formula  space group  theory  remark  formation energy per atom [eV/atom]  observed
AlGa2PAs2  P1  PBE+D3  doubtful: it includes the strain energy of another functional's geometry  -0.4  -
ordered GaP$_{0.4}$Sb$_{0.6}$  Imm2  DFT-PBEsol  -  -0.2  -
Fe$_{5}$Co$_{4}$Pt  P4/mmm  DFT-PBEsol  -  0.0  -
Li$_{4}$ZnCdCl$_{8}$  F-43m  DFT-PBEsol  -  -1.6  -
Ca$_{3}$Ag$_{3}$AsP$_{2}$  P-62m  DFT (r2SCAN)  -  -0.9  -
Mo$_{3}$InSe$_{3}$  P6$_{3}$/m  DFT-PBEsol  -  -0.4  -
Sb$_{2}$AsPO$_{10}$  C2  DFT (LDA)  doubtful: it includes the strain energy of another functional's geometry  -1.8  -
MgGeO$_{3}$ ilmenite  -  DFT-PBEsol  -  -2.3  MgGeO3 (phase not stated): formation enthalpy = -1208.3 kJ/mol, or -2.5046 eV/atom (298 K)